When NdCo2As2 (I4/mmm) is calculated with r2SCAN, the reflectance (450 nm) is 41 %, the reflectance (550 nm) is 43 %, the reflectance (633 nm) is 47 % and the reflectance (650 nm) is 49 %.
We ran r²SCAN+rVV10 on C$_{12}$H$_{11}$N$_2$O$_8$V (P2$_1$/m, #11) and found that its electron effective mass is 3.30 m_e.
We ran r²SCAN+rVV10 on NdPdScTe3 (P21/m) and found that its volume is 26 Å³/atom.
When PdPtTe$_3$ (R$\bar{3}$m, #166) is calculated with r²SCAN+rVV10, the states at Fermi level with spin-orbit coupling is 0.32 per eV per atom.
We ran r2SCAN on Rb3Gd(BO3)2 (P-3m1) and found that its volume is 16 Å³/atom.
We ran r2SCAN on Mg$_4$Zr$_5$ (I4/mmm, #139) and found that its plasma frequency is 2.32 eV, its rms Fermi velocity is 2.44 ×10⁵ m/s, its resistivity times mean free path is 24.0 ×10⁻¹⁶ Ω m², its lowest plasma frequency is 2.12 eV, its highest plasma frequency is 2.68 eV and its resistivity times mean free path along best axis is 18.6 ×10⁻¹⁶ Ω m².
When Ba$_2$MgSbO$_6$ (Fm$\bar{3}$m, #225) is calculated with r2SCAN, the electrons per atom (filled shells, Ba 5p) is 5.9, the band centre from the Fermi level (filled shells, Ba 5p) is -10.08 eV, the electrons per atom (filled shells, Sb 5s) is 0.6, the band centre from the Fermi level (filled shells, Sb 5s) is -7.36 eV, the electrons per atom (filled shells, Sb 5p) is 1.0 and the band centre from the Fermi level (filled shells, Sb 5p) is -4.10 eV.
We ran r²SCAN+U on SmUO$_4$ (R$\bar{3}$m, #166) (remark: 4f levels left out) and found that its energy above hull is 0.0 meV/atom, its density is 9.41 g/cm³ and its net moment without 4f moments is 0.00 μB per formula unit.
When Nb$_2$Ru$_5$GeB$_2$ (P4/mbm, #127) is calculated with r2SCAN, the plasma frequency is 3.40 eV, the rms Fermi velocity is 4.32 ×10⁵ m/s, the resistivity times mean free path is 19.5 ×10⁻¹⁶ Ω m², the lowest plasma frequency is 1.53 eV, the highest plasma frequency is 5.47 eV and the resistivity times mean free path along best axis is 7.94 ×10⁻¹⁶ Ω m².
We ran r2SCAN on ScCrIr$_2$Sb$_2$ (Pmn2$_1$, #31) and found that its volume is 20 Å³/atom.
We ran r2SCAN on Sr$_4$In$_3$Al (Pmm2, #25) and found that its elastic constant (C11) is 31.0 GPa, its elastic constant (C12) is 21.3 GPa, its elastic constant (C13) is 18.4 GPa, its elastic constant (C22) is 66.8 GPa, its elastic constant (C23) is 18.7 GPa and its elastic constant (C33) is 59.3 GPa.
We ran r2SCAN on Ti$_5$TaC$_5$ (C2/m, #12) and found that its permittivity at 633 nm (ε1) is 1.1 and its permittivity at 633 nm (ε2) is 16.